Calculated properties

At the r2SCAN+U level, Pb9Mn3O16 [P-4n2] shows a V/N of 16.2 Å3/atom.

At the PBEsol level, LiTi4N4 [I4/mmm] shows a V/N of 10.0 Å3/atom.

According to r2SCAN+rVV10, orthorhombic Rb3Ag2GaS4 [Pna21] has a V/N of 29.5 Å3/atom.

At the HSE06 level, monoclinic GaAl4As5 [P21] shows a V/N of 22.9 Å3/atom.